Simulation summary

As dangling bond backed by two Ga and one As, near the Al₂O₃/As-terminated GaAs(001) interface, 1.6 Å into the GaAs from interface 2, the lower As-terminated (001) face of GaAs against Al2O3, total charge 0, reaction: As-H + H2O → As-OH + H2
functional: HISS
remark: one path at one site in one model; an end point may not be fully relaxed; the path dips below its start; not checked against measurements
relative energy of the initial configuration (zero: neutral passivated defect alone + gaseous H₂O): -0.50 eV

near-interface Ga dangling bond with three N back-bonds at SiO₂ on both polar faces of Al₀.₂₅Ga₀.₇₅N, 0.6 Å into the Al0.25Ga0.75N from interface 1, the metal face, (0001), of Al0.25Ga0.75N against SiO2, total charge 0, reaction: among the atoms of Ga-Cl + H2O, a step that breaks Al-Cl and forms Al-O
functional: DFT-HSE06
remark: one path at one site in one model; the reactants have a lower arrangement; not checked against measurements
relative energy of the initial configuration (zero: neutral passivated defect alone + gaseous H₂O): 0.21 eV